SrCaMg4Si2Sn2 [Amm2], on the lattice of SrCaMg4Ga2Sn2 by r2SCAN => density of electronic states g(E) within roughly 0.2 eV on either side of the Fermi level 0.327 states/eV per atom